Computed values

| Formula | Symmetry | System | measured | Theory | Remark | ω<sub>max</sub>(Γ) [1/cm] |
|---|---|---|---|---|---|---|
| monoclinic bismuth selenide (Bi<sub>2</sub>Se<sub>3</sub>) | P2<sub>1</sub>/m | -3% (100) biaxial strain | unstrained Bi2Se3 (R-3m): highest zone-centre phonon = 180 cm⁻¹ (bulk A1g(2) mode, cooled in He-flow cryostat, Raman scattering) | DFT-PBEsol | without LO-TO splitting | 179 |
| full-Heusler MnCo<sub>2</sub>Sn | - | shear strain of +1.12% between the [110] and [001] directions | - | DFT-HSE06 | doubtful; without LO-TO splitting | 232 |